the pre-reaction complex of the gas-phase ligand exchange TaH2I3 + AlH3 → TaH3I2 + AlH2I (multiplicity: singlet) was studied in ωB97X-D3(BJ), where its ΔS with respect to the free reactants at 298 K and 1 bar equals -153.5 J/(mol K), its d(Ta–Al) of the additional bond between the reactants equals 2.84 Å, its Ta-Al MBO (additional reactant–reactant bond) equals 0.38, its d(H–Al) of the additional bond between the reactants equals 1.75 Å, its H-Al MBO (additional reactant–reactant bond) equals 0.36 and its Hirshfeld fragment charge (first reactant) equals 0.04 e. a lone Fe ad-atom on Ir(100) was studied in transition-state theory on PBEsol with r2SCAN+rVV10's prefactor (remark: the same calculation in r2SCAN+rVV10 missed its lab check on barriers), where its per-path rate constant for hopping in the lowest-barrier direction at 25 °C equals 9.6e-06 s⁻¹, its per-path rate constant for hopping in the lowest-barrier direction at 100 °C equals 0.034 s⁻¹, its per-path rate constant for hopping in the lowest-barrier direction at 250 °C equals 380 s⁻¹ and its per-path rate constant for hopping in the lowest-barrier direction at 400 °C equals 66000 s⁻¹. Within rev-vdW-DF2, the reaction Ru(PhEt)(chd)* → Ru(cyclo[C(CH2CH2)CHCHCHCHCH])(chd)* + H* on Ru(10-15) precovered with 5.9 O per nm² (1.69 nm² cell, PhEt: ethylbenzene, chd: 1,3-cyclohexadiene) (remark: this method missed its lab check on clean surfaces' barriers; the layer rearranges into a higher form than its reference, and a lower one may exist; the search may have missed a lower arrangement of the layer; the clean surface was searched harder than the layer) is found to have a ΔEa,app (covered − clean), with gas-phase reference states of 2.37 eV. the reaction Mo(C6H6)2* + O* → Mo(C6H6)* + cyclo[CH(O)CHCHCHCHCH]* on Mo(110) was studied in harmonic transition-state theory on r2SCAN+rVV10//rev-vdW-DF2 (remark: the same calculation in rev-vdW-DF2 missed its lab check on barriers; an adsorbate's ring lies on the surface, and has nearly left its metal; the path may rise further; only an estimate, as no saddle converged), where its base-10 logarithm of the per-site reverse rate constant in s⁻¹ at 300 °C and unit coverages equals -12.3. Within ωB97M-V/SMD//B3LYP-D4, the aqueous cleavage of the Mo-O bond of MoO2(OH)-OMoO2OH (a cluster model of MoO3) by oxalic acid (3 further explicit waters, etchant at 1 mol/L, a path on which the metal first binds the new group) (remark: this method missed its lab check; the change with temperature is unreliable; rough, as its top isn't a saddle; the metal has fewer neighbors than in many solids, so may react far more easily than its film; the metal may hold too few waters; ωB97M-V's barriers on metals are below measured ones; forms with a further bridge, which can be much lower, were left out) is found to have a maximum Gibbs energy rise from the reactants or any minimum to a later transition state at 80 °C of 38.6 kJ mol⁻¹ and a log10 of the reaction rate per bond in 1/s from the Eyring equation at 80 °C with 1 M etchant of 7.2. Within HSE06, (Si, Ti) co-doped monoclinic HfO2 (P21/c) with 6.25% Si and 6.25% Ti on the cation sites (stress-free, Hf28Si2Ti2O64 SQS supercell, one configuration) (remark: not checked against measurements; the monoclinic phase is strongly distorted; a more distorted form of the stress-free monoclinic phase is lower) is found to have a pseudocubic short-axis length of 5.087 Å, an intermediate axis length of the pseudocubic unit cell of 5.093 Å and a length of the longest pseudocubic cell edge of 5.320 Å. A C atom (bonded to 3 H and S) of intact adsorbed MeSH on monoclinic ZrO2(-111) hydroxylated to 4.5 bridged OH groups/nm² (θ = 0.75 nm⁻²) was studied in r2SCAN ΔSCF on r2SCAN+rVV10 geometries (remark: not checked against measurements; at best metastable, as a reacted form is lower), where its core-level C 1s binding-energy shift (relative to C bonded to 3 H and S in gaseous MeSH) equals -1.06 eV, its initial-state part of the C 1s shift (relative to C bonded to 3 H and S in gaseous MeSH) equals 0.34 eV and its final-state (screening) part of the C 1s shift (relative to C bonded to 3 H and S in gaseous MeSH) equals -1.40 eV. Interstitial Li in YAG (Y3Al5O12) (Ia-3d) (in the growth that favours it most, with chemical potentials relative to the elements of -0.6 eV for Li) was studied in r2SCAN with HSE06 band edges (remark: a lower state may be missing; not checked against measurements), where its formation energy (charge +1, Fermi level at VBM) equals -2.55 eV and its midgap formation energy equals 0.58 eV. A vacancy–S defect pair (v_O–S_O) in ZnO (total spin moment of 1 μB in the +1 charge state and 0 μB in the 0 charge state) was studied in DD-r2SCAN + one-dimensional multiphonon theory with HSE06 coupling (remark: one charge is never the lowest (negative U); other routes probably dominate; such values missed their lab check badly, and real capture can be far faster), where its direct NMP hole capture cross section, 300 K, charge state 0 equals 2.5e-19 cm². the decomposition of SiH2I2* to SiH2I* + I* over silicon-terminated TaSi2(10-12) with preadsorbed chlorine (9.2 atoms/nm²) (in-plane cell area 1.53 nm²) was studied in optB88-vdW//rev-vdW-DF2 (remark: the same calculation in rev-vdW-DF2 missed its lab check on clean surfaces' barriers; the surface itself rearranges; the layer rearranges into a higher form than its reference, and a lower one may exist; the layer has a lower arrangement that the search missed; the barrier may be too high, as the path starts above the reactants' lowest state; counts from the reactant's rearranged layer; the top may be too high, as its layer is in a higher form than the reactant's; may include a further rebuilding of the surface; the layer is metastable; DFT didn't follow the whole path), where its ETS − E(separately adsorbed products) equals 1.54 eV. the H2O⁺ + Cr(CO)4 + 2e⁻ fragmentation channel of gas-phase Cr(CO)4(OH2) under electron impact was studied in ωB97M-V//ωB97X-D3(BJ) (remark: not checked against measurements), where its thermodynamic energy threshold E_thr at 0 K equals 13.45 eV. Within HSE06, a V_Si–H complex near the interface of Si4O5N2 on Si(001) (located in Si, interface 1 at a distance of 3.4 Å) (remark: one site in one model) is found to have a net spin moment, q = 0 of 1 μ_B, a H–Si bond length, the shortest bond of the H atom, in charge state 0 of 1.490 Å, a Q(H) from IAO analysis, charge state 0 of -0.10 e and a Hirshfeld spin population of the most spin-polarized atom, Si, charge state 0 of 0.50 μ_B.